HSE06 (partly with r2SCAN force constants) + T-matrix and Boltzmann transport predicts that Sr<sub>C</sub> in zinc-blende carborundum (1×10²⁰ cm⁻³ of defects in the +4 charge state, neglecting phonon-carrier scattering) (remark: the same calculation in r2SCAN missed its lab check on dopants that give free carriers; from a small supercell, whose images affect the defect strongly; rough, as an atom is too loosely held to be harmonic) has a mean phonon-defect scattering rate at 2 THz (mass perturbation only) of 0.57 ns⁻¹, a mean phonon-defect scattering rate at 3 THz (mass perturbation only) of 4.0 ns⁻¹, a mean phonon-defect scattering rate at 4 THz (mass perturbation only) of 22 ns⁻¹, a mean phonon-defect scattering rate at 6 THz (mass perturbation only) of 310 ns⁻¹, a mean phonon-defect scattering rate at 8 THz (mass perturbation only) of 100 ns⁻¹ and a mean phonon-defect scattering rate at 12 THz (mass perturbation only) of 64 ns⁻¹. HSE06 (partly with r2SCAN force constants) + T-matrix and Boltzmann transport gives B<sub>C</sub> in cubic diamond (carbon) (neutral charge state, 1 unpaired electron, defect concentration 1 × 10²⁰ cm⁻³) (remark: the same calculation in r2SCAN missed its lab check; leaves out scattering by the defect's spin or reorientation; the change in the bonds probably reaches beyond the atoms calculated; rough, as its electronic state depends on the k-points; the force constants are rough) a mean phonon-defect scattering rate at 4 THz (mass perturbation only) of 0.00040 ns⁻¹, a mean phonon-defect scattering rate at 6 THz (mass perturbation only) of 0.0021 ns⁻¹, a mean phonon-defect scattering rate at 8 THz (mass perturbation only) of 0.0070 ns⁻¹, a mean phonon-defect scattering rate at 12 THz (mass perturbation only) of 0.042 ns⁻¹, a mean phonon-defect scattering rate at 16 THz (mass perturbation only) of 0.20 ns⁻¹ and a mean phonon-defect scattering rate at 24 THz (mass perturbation only) of 0.95 ns⁻¹.